{"compound": "η-carbide-type Ti3Zn3O (331) surface", "method": "r²SCAN+rVV10", "surface energy [J/m²]": 2.2}
{"compound": "calcium titanium oxide Ca4Ti4O11", "space_group": "P1", "system": "(-111)-oriented surface", "method": "r2SCAN meta-GGA", "surface energy [J/m²]": 1.1}